{"formula": "tetragonal Ag6Rh2ScMg7", "sg": "No. 107", "xc": "HSE06", "theoretical band gap Eg [eV]": 0.0}
{"formula": "orthorhombic silver tetrafluoroborate (AgBF4)", "sg": "No. 63", "case": "Br_F (site 1 of 2), 1 in 24", "xc": "LAK", "theoretical width of the largest electronic gap close to EF [eV]": 3.103, "theoretical energy of the lowest unoccupied state relative to the highest occupied state [eV]": 3.103}
{"formula": "(11-20) trigonal Pd3Co5 surface", "sg": "No. 156", "case": "3.9 Å film", "xc": "MEAM (force field)", "surface energy σ [J m⁻²]": 2.0}
{"formula": "Y3AgZn2", "sg": "P4/mmm", "case": "(110) surface, 5.0 Å film", "xc": "PET-OMAD-S (machine-learned potential)", "surface energy σ [J m⁻²]": 1.0}
{"formula": "orthorhombic Y3C", "sg": "No. 71", "xc": "r2SCAN-L", "theoretical band gap Eg [eV]": 0.0}
{"formula": "tetragonal Cu4Ca2Si3P", "sg": "No. 99", "case": "Se_P, 1 in 4", "xc": "HSE06", "substitutional energy [eV]": -0.1}
{"formula": "(010) orthorhombic Al6RhIr5 surface", "sg": "No. 65", "case": "6.3 Å film", "xc": "r2SCAN+SOC", "electron work function [eV]": 5.0}
{"formula": "(11-20) hexagonal GaAuTi4C2 surface", "sg": "No. 187", "case": "4.6 Å film", "xc": "HSE06", "remark": "doubtful: it includes the strain energy of another functional's geometry", "surface energy σ [J m⁻²]": 2.4}
{"formula": "(11-20) trigonal Co2BaF6 surface", "sg": "No. 162", "case": "8.0 Å film", "xc": "HISS", "theoretical band gap Eg [eV]": 6.2}
{"formula": "orthorhombic Au2Cu2Ni5", "sg": "No. 71", "xc": "r2SCAN", "remark": "doubtful: it includes the strain energy of another functional's geometry", "mixing enthalpy with respect to I4/mmm Ni5Cu4 and I4/mmm Ni5Au4 [meV atom⁻¹]": -6.638}
{"formula": "monoclinic ordered Hf0.5Ti0.5Ni", "sg": "No. 11", "xc": "r2SCAN", "electronic DOS in a window of about ±0.2 eV centered on the Fermi energy [states/eV per atom]": 0.610}
{"formula": "monoclinic Ti4Mg3CaO12", "sg": "No. 6", "xc": "WC", "remark": "doubtful: it includes the strain energy of another functional's geometry", "mixing enthalpy with respect to Pnma CaTiO3 and Pnma MgTiO3 [meV atom⁻¹]": 13.28}
{"formula": "cubic cobalt (Co)", "sg": "No. 225", "case": "Pb_Co, 1 in 27", "xc": "PBEsol", "remark": "doubtful", "net μ_spin per cell [Bohr magnetons]": 40.56}
{"formula": "(100) tetragonal Pt2CaGeSi surface", "sg": "No. 129", "case": "10.6 Å film", "xc": "PBEsol", "electronic DOS in a window of about ±0.2 eV centered on the Fermi energy [states/eV per atom]": 0.399}
{"formula": "trigonal Fe3CrSb4", "sg": "No. 164", "xc": "r2SCAN", "unit-cell parameter a [Å]": 4.118, "lattice parameter c [Å]": 10.71}
{"formula": "monoclinic BaAs2O6", "sg": "No. 15", "case": "P_As (6-fold site), 1 in 8", "xc": "PBEsol", "substitutional energy [eV]": -2.4}